With r²SCAN+rVV10, we obtain for a free-standing (100) film of 6 cation layers cut from monoclinic (P21/c) ZrO2 (with 2 NH3 taken up on each face per 28 Å² cell) (remark: not checked against measurements) a surface stress f along the 5.23 Å cell axis (f > 0 for tension) of -0.36 N/m, a τ$_{⊥}$ (surface stress normal to the 5.23 Å cell edge, tension positive) of 0.34 N/m and a magnitude of the surface shear stress along the 5.23 Å cell edge of 0.00 N/m.